delta′-niobium nitride was studied in PBE, where its density of states N(E) averaged over approximately EF ± 0.2 eV equals 0.205 states/eV per atom and its average Fermi velocity equals 4.490 10⁵ m/s.
EuGe2-type barium disilicide (11-20) (10.1 Å thick film) was studied in PBE, where its density of states N(E) averaged over approximately EF ± 0.2 eV equals 0.321 states/eV per atom.
Within LDA, hcp yttrium (10-10) in P63/mmc (9.3 Å thick film) is found to have a density of states N(E) averaged over approximately EF ± 0.2 eV of 2.113 states/eV per atom.
The (100) surface of TiNiGeV in Pmn21 (8.4 Å film) was studied in optB86b-vdW, where its density of states N(E) averaged over approximately EF ± 0.2 eV equals 1.036 states/eV per atom, its DOS spin polarization near EF equals 3.38 % and its largest local magnetic moment (spin contribution) equals 1.165 μB.
Within PBEsol, ordered TiGe0.5Si1.5 (100) in C2 (4.2 Å thick film) is found to have a density of states N(E) averaged over approximately EF ± 0.2 eV of 0.640 states/eV per atom.
ordered Zr0.4Ti0.6N in C2/m was studied in PBE, where its density of states N(E) averaged over approximately EF ± 0.2 eV equals 0.420 states/eV per atom.
Ga3N2As (100) in I-4m2 (7.0 Å thick film) was studied in PBE+D3(BJ), where its density of states N(E) averaged over approximately EF ± 0.2 eV equals 0.089 states/eV per atom.
Within LDA (VWN), the (001) surface of Au in Fm-3m (16.3 Å film) is found to have a density of states N(E) averaged over approximately EF ± 0.2 eV of 0.269 states/eV per atom.
The (010) surface of Ti2HfCN2 in Immm (8.8 Å film) was studied in r²SCAN, where its density of states N(E) averaged over approximately EF ± 0.2 eV equals 0.306 states/eV per atom.
The (110) surface of Hf2RuNi in P4/mmm (9.1 Å film) was studied in PBE, where its density of states N(E) averaged over approximately EF ± 0.2 eV equals 0.827 states/eV per atom.
Within r²SCAN, the (010) surface of GaAlSb2 in Cm (11.2 Å film) is found to have a density of states N(E) averaged over approximately EF ± 0.2 eV of 0.266 states/eV per atom.
Within PBE, HfZrCN in P4/mmm is found to have a density of states N(E) averaged over approximately EF ± 0.2 eV of 0.237 states/eV per atom and an average Fermi velocity of 8.481 10⁵ m/s.
The (010) surface of ZrTiSi4 in P21/m (7.3 Å film) was studied in PBE, where its density of states N(E) averaged over approximately EF ± 0.2 eV equals 0.447 states/eV per atom.
IrCo2Pt (100) in I-4m2 (7.3 Å thick film) was studied in PBE, where its density of states N(E) averaged over approximately EF ± 0.2 eV equals 1.522 states/eV per atom, its DOS spin polarization near EF equals -30.15 % and its largest local magnetic moment (spin contribution) equals 1.869 μB.
Within PBEsol, a (110) slab of ordered Hg0.5Mg0.5S (approximately 11 Å thick, {100} in cubic notation) (remark: doubtful) is found to have a density of states N(E) averaged over approximately EF ± 0.2 eV of 0.151 states/eV per atom.
A freestanding sheet of TiVSe2Te2 in Pm (number of layers: 2) was studied in PBE+D3(BJ), where its density of states N(E) averaged over approximately EF ± 0.2 eV equals 0.543 states/eV per atom, its DOS spin polarization near EF equals 41.78 % and its largest local magnetic moment (spin contribution) equals 1.254 μB.
Within PBEsol, TaWGeSi3 in Amm2 is found to have a density of states N(E) averaged over approximately EF ± 0.2 eV of 0.242 states/eV per atom.
Within PBE+D3, LiAg2 (001) in P2/m (20.7 Å thick film) is found to have a density of states N(E) averaged over approximately EF ± 0.2 eV of 0.285 states/eV per atom.
Within r²SCAN, YMnAs2 (100) in P4/nmm (7.7 Å thick film) is found to have a density of states N(E) averaged over approximately EF ± 0.2 eV of 0.515 states/eV per atom, a DOS spin polarization near EF of 20.07 % and a largest local magnetic moment (spin contribution) of 3.239 μB.
CrB-type nickel monoboride (100) (7.2 Å thick film) was studied in PBEsol, where its density of states N(E) averaged over approximately EF ± 0.2 eV equals 0.324 states/eV per atom.
Within PBE, Hf2Zr2AuCu (100) in C2/m (5.6 Å thick film) is found to have a density of states N(E) averaged over approximately EF ± 0.2 eV of 1.929 states/eV per atom.
Within LDA, the (001) surface of Al in Fm-3m (18.1 Å film) is found to have a density of states N(E) averaged over approximately EF ± 0.2 eV of 0.391 states/eV per atom.
A (101) slab of ditantalum silicide (thickness of about 10 Å, with substitution of the outermost Si by Ni) was studied in r²SCAN, where its density of states N(E) averaged over approximately EF ± 0.2 eV equals 0.916 states/eV per atom.
A (001) slab of Li2AgSn2 (with a thickness of about 10 Å, orientation given in the ordered crystal's own axes) was studied in r²SCAN (remark: doubtful), where its density of states N(E) averaged over approximately EF ± 0.2 eV equals 0.511 states/eV per atom.
Within PBEsol, the (100) surface of Pt3Au2Cu in C2/m (12.7 Å film) is found to have a density of states N(E) averaged over approximately EF ± 0.2 eV of 0.631 states/eV per atom.
Ru2PtNi (110) in P4mm (9.5 Å thick film) was studied in r²SCAN, where its density of states N(E) averaged over approximately EF ± 0.2 eV equals 1.217 states/eV per atom.
A (100) slab of Hf2Pd (thickness of about 8 Å, with substitution of the outermost Pd by Hg) was studied in PBE, where its density of states N(E) averaged over approximately EF ± 0.2 eV equals 1.005 states/eV per atom.
Within vdW-DF-C09, rock salt titanium carbide (001) in Fm-3m (8.6 Å thick film) is found to have a density of states N(E) averaged over approximately EF ± 0.2 eV of 0.162 states/eV per atom.
PdNi in C2/m was studied in PBEsol, where its density of states N(E) averaged over approximately EF ± 0.2 eV equals 1.537 states/eV per atom, its average Fermi velocity equals 2.362 10⁵ m/s, its DOS spin polarization near EF equals -75.77 % and its largest local magnetic moment (spin contribution) equals 0.780 μB.
NiAs-type SnCu (10-10) (3.5 Å thick film) was studied in PBE+D3(BJ), where its density of states N(E) averaged over approximately EF ± 0.2 eV equals 0.504 states/eV per atom.
Within PBE, TiNbSi4 in Amm2 is found to have a density of states N(E) averaged over approximately EF ± 0.2 eV of 0.410 states/eV per atom.
Within PBE, rock salt aluminum arsenide (001) (13.3 Å thick film) is found to have a density of states N(E) averaged over approximately EF ± 0.2 eV of 0.414 states/eV per atom.